Calculated properties

N on the O site near the a-SiO2/a-InGaZnO4 heterointerface (interface model 2), 3.5 Å deep in a-InGaZnO4, measured from interface 2
functional: TASK
remark: one site in one model; a metastable level in HSE06; the glass itself may hold the carrier; includes a wider rearrangement of the stack; the same calculation in HSE06 missed its lab check
E_t − E_v (+3/+2), a-InGaZnO4: 1.57 eV
E_t − E_v (+2/+1), a-InGaZnO4: 0.22 eV